Calculated properties

high quartz (silicon dioxide) was studied in DFT-PBEsol, where its energy relative to the C2/c structure equals -12.09 meV/atom.